{"formula": "platinum", "sg": "Fm-3m", "case": "Pd_Pt at the unstable stacking fault along the 1/6[11-2] slip path on (111)", "xc": "RPBE on r²SCAN geometries", "remark": "not checked against measurements", "segregation energy at the site closest to the fault plane (negative = bound) [eV]": -0.009, "minimum segregation energy among sites near the fault, negative if attractive [eV]": -0.012}